Simulation summary

[r2SCAN on HSE06 geometries] aluminum nitride, Sr_Al defect, charge +1, spin 1, about Cs symmetry, nucleus: Al with 4 N at 1.87 to 1.90 Å, 4.51 Å from the atom with the most spin, mean of 2 alike: ²⁷Al nuclear quadrupole coupling constant (NQCC) = -2.53 MHz, integrated spin magnetization in the atom's Voronoi volume = 0.005 electrons
[HSE06] sapphire (alumina), Ga_Al-Cu_i complex, charge 0, spin 1/2, about C3 symmetry, nucleus: Al with 6 O at 1.87 to 1.95 Å and 1 Cu at 2.28 Å, 4.37 Å from the atom with the most spin (remark: this charge is never the stable one): ²⁷Al nuclear quadrupole coupling constant (NQCC) = -2.90 MHz, ηQ = 0.00, integrated spin magnetization in the atom's Voronoi volume = 0.002 electrons, spin-up minus spin-down s occupation in the atom's PAW sphere = 0.001 electrons, p-orbital spin population in the atom's PAW sphere = 0.001 electrons